compound, symmetry, case, theory, surface energy per unit area [J m-2]
Bi2Sn6AuPd, "P2, monoclinic", "(001) surface plane, 5.9 Å thin film", GGA-PBEsol, 0.39